Calculated properties

With r²SCAN+rVV10, we obtain for ordered Hg₀.₇₅Zn₀.₂₅S (space group P4̄3m, no. 215) a B0 of 66 GPa. Calculations on Mn3Pd5Sn2 (space group R-3m) with r²SCAN+rVV10 yield a surface energy of the most stable facet and termination of 0.91 J m⁻² and a work function of the most stable termination of the lowest-energy surface of 4.40 eV.